DFT results

- molybdenum atom replacing aluminum at the Σ3 [1$\bar{1}$0](112) symmetric tilt grain boundary in RuAl of CsCl type, one Al atom replaced by solute per 0.87 nm² of GB, 1.4 Å from the boundary plane: r²SCAN (remark: not checked against measurements; the host has moments that may be an artifact) segregation energy E$_{seg}$ (zero: solute substituting in bulk RuAl, negative: bound) 0.24 eV